Within DFT (PBEsol), a neutral missing tin atom (next to 3 Ge and 1 Si) in trigonal Sn2GeSi9 (space group No. 156) (48-atom cell, from the pure elements) is found to have an E_f of 1.1 eV.

Within DFT (PBEsol), a neutral Zr vacancy in Sc2ZrAl5 (space group I4/mmm) (32-atom cell, from the pure elements) (remark: doubtful: it relaxed to a cell whose proportions differ from the given one's by over 8%) is found to have an E_f of 3.0 eV.

A neutral missing germanium atom (next to 3 Si and 1 Sn) in monoclinic GeSiCSn (space group No. 6) (32-atom cell, from the pure elements) was studied in r2SCAN+SOC (remark: doubtful: it includes the strain energy of another functional's geometry), where its E_f equals 1.9 eV.

The neutral oxygen self-interstitial in triclinic Ag3MnP2O8 (space group No. 2) (42-atom cell, from the pure elements) was studied in r2SCAN meta-GGA, where its E_f equals 1.8 eV.

Within r2SCAN+SOC, a neutral missing gallium atom (next to 4 P) in orthorhombic Ga4NP2As (space group No. 25) (32-atom cell, from the pure elements) is found to have an E_f of 4.3 eV.

Within HSE06 hybrid DFT, a neutral platinum-on-nickel antisite defect (site 5 of 6) in triclinic Pt5Ni6 intermetallic (space group No. 1) (33-atom cell, Ni-rich) (remark: doubtful: it includes the strain energy of another functional's geometry) is found to have an E_f of 0.9 eV.

A neutral germanium-on-ruthenium antisite defect in cubic ordered RuGe0.5Si0.5 (space group No. 225) (32-atom cell, from the pure elements) was studied in DFT (PBEsol), where its E_f equals 4.0 eV.

Within optB88-vdW, a neutral lithium interstitial in trigonal ordered Ge1.5Si1.5N4 (space group No. 143) (28-atom cell, from the pure elements) is found to have an E_f of 0.5 eV.

Within r2SCAN+D3(BJ)-ATM, the neutral hydrogen self-interstitial in cubic CsKSiH6 (space group No. 216) (72-atom cell, from the pure elements) is found to have an E_f of 1.3 eV.

A neutral missing phosphorus atom (next to 3 Mo, 2 Nb and 1 Ta) in monoclinic tantalum niobium molybdenum phosphide TaNbMoP3 (space group No. 8) (36-atom cell, from the pure elements) was studied in DFT (PBEsol), where its E_f equals 3.9 eV.

Within r2SCAN+rVV10, a neutral Co-on-Rh antisite in TaRhCoZn (space group I-4m2) (32-atom cell, from the pure elements) is found to have an E_f of 1.0 eV.

Within DFT (PBEsol), the neutral copper self-interstitial in orthorhombic CuPS (space group No. 62) (24-atom cell, from the pure elements) is found to have an E_f of 1.5 eV.

Within optB88-vdW, a neutral selenium-on-tellurium antisite defect in orthorhombic Cd8S5SeTe2 (space group No. 25) (32-atom cell, from the pure elements) (remark: doubtful: it includes the strain energy of another functional's geometry) is found to have an E_f of -0.7 eV.

Within r2SCAN meta-GGA, a neutral zirconium-on-tin antisite defect in hexagonal Zr6CoSn2 intermetallic (space group No. 189) (27-atom cell, from the pure elements) is found to have an E_f of 1.9 eV.

A neutral germanium-on-palladium antisite defect (site 1 of 3) in tetragonal calcium scandium palladium germanide Ca2ScPd4Ge3 (space group No. 115) (30-atom cell, from the pure elements) was studied in HSE06 hybrid DFT (remark: doubtful: it includes the strain energy of another functional's geometry), where its E_f equals 1.2 eV.

Within vdW-DF-cx, a neutral ruthenium-on-yttrium antisite defect in tetragonal Y2RuNi3Ga4 intermetallic (space group No. 115) (30-atom cell, from the pure elements) (remark: doubtful: it includes the strain energy of another functional's geometry) is found to have an E_f of 4.1 eV.

A neutral xenon interstitial in cubic barium iridium phosphide BaIrP (space group No. 198) (48-atom cell, from the pure elements) was studied in DFT (PBEsol), where its E_f equals 7.4 eV.

A neutral zinc-on-bismuth antisite defect in hexagonal Sc6ZnBi2 intermetallic (space group No. 189) (27-atom cell, from the pure elements) was studied in r2SCAN meta-GGA, where its E_f equals 1.7 eV.

A neutral missing cobalt atom (next to 12 Co) in tetragonal Co4Cu intermetallic (space group No. 139) (25-atom cell, Cu-rich) was studied in r2SCAN meta-GGA, where its E_f equals 1.9 eV.

A neutral silicon-on-platinum antisite defect in tetragonal platinum palladium nickel silicide PtPdNi2Si2 (space group No. 99) (24-atom cell, from the pure elements) was studied in rVV10 (remark: doubtful: it includes the strain energy of another functional's geometry), where its E_f equals 2.7 eV.

A neutral missing germanium atom (site 2 of 8) in monoclinic tin germanide Sn3Ge4 (space group No. 8) (42-atom cell, Sn-rich) was studied in rev-vdW-DF2 (remark: doubtful: it includes the strain energy of another functional's geometry), where its E_f equals 0.6 eV.

Within DFT-LDA, a neutral oxygen interstitial in tetragonal Pt2Al intermetallic (space group No. 139) (27-atom cell, Al-rich) (remark: doubtful: it includes the strain energy of another functional's geometry) is found to have an E_f of -0.6 eV.

Within DFT-LDA, a neutral missing hafnium atom (site 1 of 3) in tetragonal Hf3ZrC2N2 (space group No. 99) (32-atom cell, from the pure elements) (remark: doubtful: it includes the strain energy of another functional's geometry) is found to have an E_f of 8.0 eV.

A neutral Nb vacancy in BaNb2O6 (space group C2/m) (27-atom cell, from the pure elements) was studied in r2SCAN meta-GGA, where its E_f equals 13.7 eV.